Simulation summary

1. O interstitial in low-density amorphous InGaZnO4 (4.75 g/cm³), at a site where it rests at charge 0 as a peroxide ion, with O bonded to Ga at 1.84 Å, and O bonded to Zn at 1.90 Å, In at 2.18 Å: HSE06 (relaxed in HSE06) (remark: a learned potential made the glass; not checked against measurements, and a related check on crystals missed; one site in one model) (−/0) defect level below the bottom of the conduction band 0.57 eV, (2−/−) defect level below the bottom of the conduction band 1.34 eV, (2−/0) defect level above the top of the valence band 1.67 eV, (−/0) defect level above the top of the valence band 2.06 eV, (2−/−) defect level above the top of the valence band 1.28 eV